{"compound": "In3AlSb4", "space_group": "C2/m", "system": "(100) surface, 21.0 Å film", "method": "HSE06", "remark": "doubtful: it includes the strain energy of another functional's geometry", "E_surf [J m⁻²]": 0.41}